Simulation summary

Task: estimate the LAK on r2SCAN geometries result for an O atom (bonded to 1 In and 2 Ga; 2.72 Å from the defect) at an O vacancy (charge 0; the missing O was bonded to 2 In and 1 Ga; nearest metals Ga at 1.6 Å, In at 1.8 Å, In at 2.4 Å, Ga at 3.4 Å and In at 3.6 Å) in InGaZnO4 (amorphous, low density, 4.75 g/cm³) (remark: such values missed their lab check; a learned potential made the glass).
Answer: ¹⁷O quadrupolar coupling constant C_Q 5.28 MHz